Computed values

compound	space group	system	method	remark	result
Ga₃Co₄Mg (112̄0) surface	R3̄m	6.1 Å thick film	PET-OMat-S (machine-learned potential)	-	surface formation energy 1.5 J/m²
La3Pd4Zn4	C2/m	Ga substituting for Zn, 1 in 12	r2SCAN+D3(BJ)-ATM	-	energy of substitution -0.4 eV
Cr₄Mo₃V₂ (101̄0) surface	P3̄m1	7.3 Å thick film	r2SCAN meta-GGA	-	mean nearest-neighbor separation 2.406 angstrom; vertical distance between the film's topmost and bottommost nuclei 5.962 angstrom; minimum nearest-neighbour distance 2.267 angstrom
La3Rh4Ga2	C2/m	neutral Rh vacancy (next to 3 Ga, 4 La and 3 Rh), 27-atom cell	r2SCAN meta-GGA	-	mean radial shift ⟨Δr⟩ of the defect's first neighbours (negative if inward) -0.014 angstrom; largest displacement of a host atom 0.194 angstrom
CsCl-type CdAg	-	Li_{Ag}, 25% Li substitution	r2SCAN meta-GGA	-	lattice parameter a 3.337 angstrom; mean dopant-site bond length (CN = 8) 2.890 angstrom; relative change in mean atomic volume -1.331 %
Pb₄MgSe₅	C2/m	-	HSE06 hybrid DFT	-	calculated largest E_g near the Fermi energy 0.720 eV; calculated occupied-unoccupied gap 0.720 eV
InBi2Te4	R-3m	-	DFT-LDA	-	calculated energy gap 0.0 eV
Sn₂Ge₂BSi₇	P1	intermediate pair configuration	HSE06 hybrid DFT	doubtful: it includes the strain energy of another functional's geometry	E_int of the pair (< 0 for attraction) 0.216 eV
orthorhombic Ba₂SiO₄	-	Sb_{Si}, substituted fraction x = 1/4	AM05	-	net spin magnetic moment per cell 1 Bohr magnetons; largest on-site spin moment 0.298 Bohr magnetons
AlZn₃	I4/mmm	-	r2SCAN meta-GGA	-	DOS near E_F (about ±0.4 eV) 0.305 states/eV per atom
Al₃PtTa₂	P6₃/mmc	-	r2SCAN meta-GGA	-	DOS near E_F (about ±0.4 eV) 0.357 states/eV per atom
ZnRuZr₂ (110) surface	P4/mmm	9.2 Å thick film	HSE06 hybrid DFT	-	DOS near E_F (about ±0.2 eV) 0.452 states/eV per atom